Crystal  Space group  Case  Functional  Remark  Formation enthalpy [eV]
Nb3V2N5  P-6m2  neutral Nb vacancy (site 1 of 2), 40-atom cell, from the pure elements  optB88-vdW  doubtful: it includes the strain energy of another functional's geometry  3.6
Ra2LuMoO6  No. 225  neutral Lu vacancy (V_Lu), pure-element reservoirs, 40-atom supercell  PET-MAD-S 1.6 (machine-learned potential)  -  4.5